{"compound": "tetragonal ZnFe2MnN", "space_group": "P4/mmm, No. 123", "system": "+2% biaxial strain parallel to (110)", "method": "PBEsol", "total magnetic moment per atom [Bohr magnetons per atom]": 0.78}